{"compound": "monoclinic ZrO2", "space_group": "P21/c", "system": "Y on Zr's site next to Y on Zr's site, charge -1, spin 1/2, about C1 symmetry, nucleus: Y with 7 O at 2.18 to 2.32 Å, part of the defect, 2.27 Å from the atom with the most spin", "method": "DD-PBE0 on HSE06 geometries", "remark": "this charge is never the stable one", "site spin magnetisation (Voronoi-cell integration) [electrons]": -0.005}
{"compound": "α-cristobalite SiO2(101) with 4.9 single silanols per nm²", "system": "band of the Si-O stretch of OH bonded to Si (mixed with the bend of OH bonded to Si; the lower in wavenumber of 2 such; one mode per cell) at the reacting site after the step O-HfCl2(OH)* + H2O → O-HfCl(OH)2* + HCl (earlier: HfCl4 binds at O-H and loses Cl as HCl, then H2O replaces the grafted group's Cl with OH, releasing HCl), 1.6 nm² cell", "method": "PBEsol", "remark": "such values missed their lab check in r2SCAN+rVV10; the product may have lower forms", "harmonic normal-mode frequency [cm-1]": 943}
{"compound": "wurtzite gallium(III) nitride", "system": "complex of P on the N site and As on the N site, charge +1, spin 1/2, about C1 symmetry, nucleus: Ga with 3 N at 1.92 to 1.93 Å and 1 P at 2.28 Å, 5.04 Å from the atom with the most spin", "method": "PBEsol on HSE06 geometries", "nuclear quadrupole coupling constant (NQCC) of gallium-69 [MHz]": 21.1, "site spin magnetisation (Voronoi-cell integration) [electrons]": 0.052}
{"compound": "vanadium aluminum carbide", "space_group": "P6₃/mmc, No. 194", "system": "diffusion of interstitial W", "method": "HSE06 on r2SCAN geometries", "remark": "not checked against measurements; a structure wasn't relaxed in its final electronic state; a hybrid on so coarse a k-mesh is unreliable in a metal", "migration energy in the (001) plane [eV]": 1.35}
{"compound": "4H-silicon carbide", "system": "complex of Cl on the C site and antisite C on the Si sublattice, on a hexagonal C lattice site and a quasi-cubic Si lattice site, total spin moment 0 μB in the +1 charge state and 1 μB in the 0 charge state", "method": "DD-r2SCAN", "remark": "such barriers missed their lab check, and real ones can be far lower", "Marcus barrier for conduction-band electron capture by the +1 charge state [eV]": 0.00, "Marcus hole-capture barrier, q = 0 [eV]": 1.41}
{"compound": "amorphous multicomponent oxide with In, Ga and Zn cations in a mole ratio of 2:1:3", "system": "In atom (bonded to 6 O; 3.94 Å from the defect) at an O vacancy holding one H (charge -1; as H on metal; the missing O was bonded to 1 Ga and 3 Zn; nearest metals Ga at 1.8 Å, Zn at 1.9 Å, Zn at 2.5 Å, Zn at 2.9 Å and Zn at 3.3 Å)", "method": "r2SCAN", "remark": "not checked against measurements; a learned potential made the glass; it may ionize in a larger cell; metals trap two of the electrons, and in HSE06 such forms are almost never as stable as charge +1; without the cell's charged background, about 0.2 eV higher per unit of positive charge; with the core hole its sign may differ", "ΔEB(In 1s, initial state) with respect to the pristine-film In average [eV]": -0.30, "In 1s binding energy shift in the initial-state approximation, relative to the same atom without the defect [eV]": -0.08}
{"compound": "GaAs (F-43m) at 6.25% Y occupancy of the Ga site (1.4×10²¹ Y atoms per cm³)", "system": "neutral dopants in a periodic supercell, undoped r2SCAN lattice parameters, without SOC", "method": "r2SCAN", "remark": "not checked against measurements", "number of free carriers per dopant atom in the host bands": 0.00}
{"compound": "B1 magnesia", "system": "complex of Ti on the Mg site and B on the Mg site, charge -1, Cs symmetry, local vibrational mode: the only one, mainly a stretch of O-B", "method": "HSE06 at r2SCAN's lattice", "remark": "its lab check passed, but had no case like this", "mode frequency (harmonic) [cm-1]": 1137}
{"compound": "cubic diamond (carbon)", "system": "NV center, spin-polarized, total moment 2 μB at charge state -1 and 1 μB at charge state -2", "method": "HISS", "remark": "such values missed their lab check", "vertical PL energy, conduction band electron captured by the defect at q = -1 [eV]": 0.49, "vertical optical transition energy for electron ionization at q = -2 [eV]": 0.72, "vertical optical emission energy, defect to valence band, charge -2 before capture [eV]": 5.30, "vertical hole photoionization energy of the defect in charge state -1 [eV]": 5.53}
{"compound": "amorphous multicomponent oxide with In, Ga and Zn cations in a mole ratio of 1:2:1", "system": "In atom (bonded to 5 O at 2.15 to 2.22 Å), quenched, defect-free, sample ID 7", "method": "HSE06 on r2SCAN geometries", "remark": "such values missed their lab check, which had only other elements; a learned potential made the glass", "¹¹⁵In NQCC (C_Q) [MHz]": -170}
{"compound": "hydrogenation of the surface acac ligand to Hacac* by N₂H₄*, leaving NH₂NH*, on Ir(100)", "system": "Hacac: acetylacetone (enol), acac: acetylacetonate", "method": "optB88-vdW//rev-vdW-DF2", "remark": "not checked against measurements", "reaction energy relative to isolated adsorbed species, without coadsorbate interactions [eV]": -0.24}
{"compound": "Al₃Hf", "space_group": "I4/mmm, No. 139", "system": "unsupported 1.41-nm-thick nanosheet with (112) faces, made, D0₂₂ structure, 6 atomic layers", "method": "RPBE on rescaled r2SCAN geometries", "remark": "not checked against measurements", "formation energy per atom relative to the parent bulk crystal at 0 K [eV atom⁻¹]": 0.216, "excess energy normalized by the nominal surface area at 0 K [J/m^2]": 1.40}